First-principles data

Within optPBE-vdW, YIr$_3$(1 0 0) surface [C2/m] (thickness t = 4.3 Å) is found to have an E$_{vac}$ − E$_F$ of 4.51 eV.
Within HSE12, ordered NbSe$_{1.75}$S$_{0.25}$ [P3m1] (remark: doubtful: it includes the strain energy of another functional's geometry) is found to have a ΔE$_{mix}$ vs. P-3m1 NbSe$_2$ and P-3m1 NbS$_2$ of 0.127 meV/atom.
Mg$_8$Bi(1 0 1) surface [I4/mmm] (thickness t = 12.1 Å) was studied in r²SCAN+D3(BJ), where its surface energy σ equals 0.86 J/m².
Sr$_3$Cu$_2$Ge$_3$(1 1 0) surface [Cmcm] (thickness t = 7.9 Å) was studied in AM05 (remark: doubtful: it includes the strain energy of another functional's geometry), where its surface energy σ equals 1.02 J/m².
Within PET-OMat-S (machine-learned potential), TiFe$_3$Al$_2$ [P4/mmm] is found to have a bulk modulus B$_0$ of 160 GPa.
The (010) surface of SrAu3Sn3 [Pmmn] (11.2 Å film) was studied in DFT (PBEsol), where its surface energy σ equals 0.81 J/m².
A neutral V-on-W antisite in VWCr2 [P4/mmm] (32-atom cell, from the pure elements) was studied in PET-OMat-S (machine-learned potential), where its formation enthalpy equals -0.16 eV.
Cu2FeSiSe4 [Fmm2] was studied in DFT (r2SCAN) (remark: not the ground state), where its net magnetic moment μ equals 0.50 μB per atom.
Within vdW-DF3-opt1, a $\mathrm{Nb_{Zr}}$ center (8-fold site) in Zr$_5$Si$_3$N [P6$_3$/mcm] (1-in-20 replacement) (remark: doubtful: it includes the strain energy of another functional's geometry) is found to have a substitution energy E$_{sub}$ of 0.01 eV.
Within hybrid DFT (HSE06), the (100) surface of CdZnS2 [Pna21] (10.2 Å film) is found to have an electron affinity (EA) of 3.77 eV.
SrMg$_6$Al$_2$ [P4/mmm] was studied in hybrid DFT (HSE06), where its formation energy per atom equals -0.09 eV/atom.
Within hybrid DFT (HSE06), Pt$_4$Ag(1 1 0) surface [I4/m] (thickness t = 13.3 Å) is found to have an E$_{vac}$ − E$_F$ of 5.32 eV.